c-boron monophosphide, Sn_P center by G₀W₀@r2SCAN + r2SCAN relaxation energies (remark: not converged with the cell's size; not checked against measurements) -> (0/-) CTL above the VBM 0.55 eV